DFT results

ωB97M-V/SMD//B3LYP-D4 with 12 explicit outer waters run on the aqueous half-reaction [IrCl4(H2O)2] + e⁻ ⇌ [IrCl4(H2O)2]⁻ (remark: the method's mean absolute error on like measurements is 0.19 V) finished: standard reduction potential vs. SHE = 1.51 V
PBE0-D3(BJ)/SMD//B3LYP-D4 with 12 explicit outer waters run on the aqueous half-reaction [Co(HO2)(H2O2)(O2)(H2O)3] + e⁻ ⇌ [Co(HO2)3(H2O)3]⁻, ligand, in any protonation state: peroxide (remark: the method's mean absolute error on like measurements is 0.19 V; a ligand is largely a radical, so the oxidation state is only formal) finished: standard reduction potential vs. SHE = 0.71 V
r2SCAN-D4/SMD//B3LYP-D4 with no outer waters run on aqueous half-reaction [Cu(OH)(H2O)5]⁺ + H⁺ + e⁻ ⇌ [Cu(H2O)4]⁺ + 2 H2O (remark: the same calculation in ωB97M-V/SMD missed its lab check; the method's mean absolute error on like measurements is 0.26 V) finished: standard reduction potential vs. SHE = 0.50 V
PBE0-D3(BJ)/SMD//B3LYP-D4 with 12 explicit outer waters run on the aqueous half-reaction [MoF5(H2O)] + e⁻ ⇌ [MoF5(H2O)]⁻ (remark: the method's mean absolute error on like measurements is 0.19 V) finished: standard reduction potential vs. SHE = 0.97 V
ωB97M-V/C-PCM//B3LYP-D4 with no outer waters and a literature proton hydration energy run on aqueous half-reaction [Fe(NH3)5(H2O)]³⁺ + e⁻ ⇌ [Fe(NH3)5(H2O)]²⁺ (remark: the same calculation in ωB97M-V/SMD missed its lab check) finished: standard reduction potential vs. SHE = 1.58 V
PBE0-D3(BJ)/SMD//B3LYP-D4 with no outer waters and a literature proton hydration energy run on aqueous half-reaction [Ru(C5H7O2)(H2O)4]²⁺ + e⁻ ⇌ [Ru(C5H7O2)(H2O)4]⁺, ligand, in any protonation state: acetylacetonate (remark: the same calculation in ωB97M-V/SMD missed its lab check; the method's mean absolute error on like measurements is 0.38 V; a structure keeps a stray imaginary mode) finished: standard reduction potential vs. SHE = 0.19 V
LC-ωPBE-D3(BJ)/SMD//B3LYP-D4 with no outer waters and a literature proton hydration energy run on aqueous half-reaction [Cu(NH2OH)2(H2O)4]²⁺ + e⁻ ⇌ [Cu(NH2OH)2(H2O)]⁺ + 3 H2O, ligand, in any protonation state: hydroxylamine (remark: the same calculation in ωB97M-V/SMD missed its lab check; the method's mean absolute error on like measurements is 0.44 V) finished: standard reduction potential vs. SHE = 0.83 V
ωB97M-V/SMD//B3LYP-D4 with no outer waters run on the aqueous half-reaction [CrO2F2] + 2 H2O + 3 H⁺ + 3 e⁻ ⇌ [CrF2(OH)(H2O)3] (remark: this method missed its lab check; the method's mean absolute error on like measurements is 0.49 V) finished: standard reduction potential vs. SHE = 1.72 V
r2SCAN-D4/SMD//B3LYP-D4 with no outer waters run on aqueous half-reaction [MoCl(OH)4(H2O)]⁻ + H⁺ + e⁻ ⇌ [MoCl(OH)3(H2O)2]⁻ (remark: the same calculation in ωB97M-V/SMD missed its lab check; the method's mean absolute error on like measurements is 0.26 V; a structure keeps a stray imaginary mode) finished: standard reduction potential vs. SHE = -0.82 V
r2SCAN-D4/SMD//B3LYP-D4 with no outer waters and a literature proton hydration energy run on [Ti(OH)₃(H₂O)₃]⁺/⁰ couple in water (remark: the same calculation in ωB97M-V/SMD missed its lab check; the method's mean absolute error on like measurements is 0.26 V) finished: standard reduction potential vs. SHE = -1.22 V
r2SCAN-D4/SMD//B3LYP-D4 with 12 explicit outer waters run on aqueous half-reaction [PtCl(OH)3(H2O)2] + 2 H⁺ + 2 e⁻ ⇌ [PtCl(OH)(H2O)2] + 2 H2O (remark: the method's mean absolute error on like measurements is 0.30 V) finished: standard reduction potential vs. SHE = 0.61 V
PBE0-D3(BJ)/SMD//B3LYP-D4 with no outer waters and a literature proton hydration energy run on the aqueous half-reaction [RuF2(H2O)4]⁺ + e⁻ ⇌ [RuF2(H2O)4] (remark: the same calculation in ωB97M-V/SMD missed its lab check; the method's mean absolute error on like measurements is 0.38 V) finished: standard reduction potential vs. SHE = -0.49 V
r2SCAN-D4/SMD//B3LYP-D4 with 12 explicit outer waters run on addition of one electron and one H⁺ to [VO(OH)(H₂O)₄]⁺ to give [V(OH)₂(H₂O)₄]⁺ in aqueous solution (remark: the method's mean absolute error on like measurements is 0.30 V) finished: standard reduction potential vs. SHE = 0.10 V
PBE0-D3(BJ)/SMD//B3LYP-D4 with 12 explicit outer waters run on aqueous half-reaction [Au(OH)3(H2O)] + 2 H⁺ + 2 e⁻ ⇌ [Au(OH)(H2O)] + 2 H2O (remark: the method's mean absolute error on like measurements is 0.19 V) finished: standard reduction potential vs. SHE = 1.22 V
r2SCAN-D4/SMD//B3LYP-D4 with 12 explicit outer waters run on aqueous half-reaction [IrCl2(H2O)4]²⁺ + e⁻ ⇌ [IrCl2(H2O)4]⁺ (remark: the method's mean absolute error on like measurements is 0.30 V) finished: standard reduction potential vs. SHE = 1.04 V
ωB97M-V/C-PCM//B3LYP-D4 with no outer waters and a literature proton hydration energy run on aqueous half-reaction [SnF(H2O)5]³⁺ + 2 e⁻ ⇌ [SnF(H2O)3]⁺ + 2 H2O (remark: the same calculation in ωB97M-V/SMD missed its lab check) finished: standard reduction potential vs. SHE = 1.69 V
LC-ωPBE-D3(BJ)/SMD//B3LYP-D4 with no outer waters and a literature proton hydration energy run on the aqueous half-reaction [RuF(OH)(H2O)4]²⁺ + e⁻ ⇌ [RuF(OH)(H2O)4]⁺ (remark: the same calculation in ωB97M-V/SMD missed its lab check; the method's mean absolute error on like measurements is 0.44 V) finished: standard reduction potential vs. SHE = 1.50 V
r2SCAN-D4/SMD//B3LYP-D4 with no outer waters run on aqueous half-reaction [Pd(OH)2(H2O)4]²⁺ + 2 H⁺ + 2 e⁻ ⇌ [Pd(H2O)4]²⁺ + 2 H2O (remark: the same calculation in ωB97M-V/SMD missed its lab check; the method's mean absolute error on like measurements is 0.26 V) finished: standard reduction potential vs. SHE = 1.33 V
r2SCAN-D4/SMD//B3LYP-D4 with no outer waters run on aqueous half-reaction [Sb(OH)5(H2O)] + 2 H⁺ + 2 e⁻ ⇌ [Sb(OH)3] + 3 H2O (remark: the same calculation in ωB97M-V/SMD missed its lab check; the method's mean absolute error on like measurements is 0.26 V) finished: standard reduction potential vs. SHE = 0.68 V
ωB97M-V/C-PCM//B3LYP-D4 with no outer waters and a literature proton hydration energy run on aqueous half-reaction [Mn(NH3)4(H2O)2]³⁺ + e⁻ ⇌ [Mn(NH3)4(H2O)2]²⁺ (remark: the same calculation in ωB97M-V/SMD missed its lab check) finished: standard reduction potential vs. SHE = 1.63 V
LC-ωPBE-D3(BJ)/SMD//B3LYP-D4 with no outer waters run on the aqueous half-reaction [Au(OH)2(H2O)2]⁺ + 2 H⁺ + 2 e⁻ ⇌ [Au(H2O)2]⁺ + 2 H2O (remark: the same calculation in ωB97M-V/SMD missed its lab check; the method's mean absolute error on like measurements is 0.44 V) finished: standard reduction potential vs. SHE = 1.45 V
ωB97M-V/C-PCM//B3LYP-D4 with no outer waters and a literature proton hydration energy run on aqueous half-reaction [Fe(H3SiO4)(H2O)5]²⁺ + e⁻ ⇌ [Fe(H3SiO4)(H2O)5]⁺, ligand, in any protonation state: silicate (remark: the same calculation in ωB97M-V/SMD missed its lab check) finished: standard reduction potential vs. SHE = 1.48 V
r2SCAN-D4/SMD//B3LYP-D4 with no outer waters and a literature proton hydration energy run on aqueous half-reaction [Co(NH3)3(H2O)3]³⁺ + e⁻ ⇌ [Co(NH3)3(H2O)3]²⁺ (remark: the same calculation in ωB97M-V/SMD missed its lab check; the method's mean absolute error on like measurements is 0.26 V; a species may have a lower form) finished: standard reduction potential vs. SHE = 0.74 V
PBE0-D3(BJ)/SMD//B3LYP-D4 with no outer waters and a literature proton hydration energy run on aqueous half-reaction [Fe(NH3)2(H2O)4]³⁺ + e⁻ ⇌ [Fe(NH3)2(H2O)4]²⁺ (remark: the same calculation in ωB97M-V/SMD missed its lab check; the method's mean absolute error on like measurements is 0.38 V) finished: standard reduction potential vs. SHE = 1.35 V